First-principles data

We ran HSE06 ΔSCF on r²SCAN+rVV10 geometries on an O atom (bonded to H and O, and to Hf of the surface) of intact adsorbed H2O2 on pristine monoclinic HfO₂(001) (adsorption density 0.95 nm⁻²) (remark: its lab check passed, but had no case like this; the surface is metastable, as it has a lower form; at best metastable, as a reacted form is lower; a bond of the surface opens; less sure, as electrons probably drifted into a level that the hole pulls down) and found that its EB(O 1s) (adsorbate-free surface E_vac = 0, calibrated to one experimental line) is 541.27 eV and its XPS chemical shift of O 1s from the substrate component is 5.23 eV.